First-principles data

Crystal  Functional  Result
Σ = 27 (115) copper grain boundary  r²SCAN (VASP, on a learned potential's structure, cutoff ev: 450, mesh ang: 45)  specific grain-boundary energy 0.805 J m⁻²
a Σ27(552) grain boundary in Mo  PET-MAD (a learned potential)  specific grain-boundary energy 1.975 J m⁻²; excess volume V_ex 0.240 angstrom